Simulation summary

At the r2SCAN+rVV10 level, Li2Ba2SbAs in P-6m2 shows an average electron effective mass of 0.42 m₀.